Simulation summary

At the r²SCAN+U, with Gd³⁺ and U = 5 eV level, hexagonal GdInO3 (U: 5, valence: 3) shows a position of the highest filled 4f level by r2SCAN+U of -4.4 eV and a position of the lowest empty 4f level by r2SCAN+U of 7.3 eV.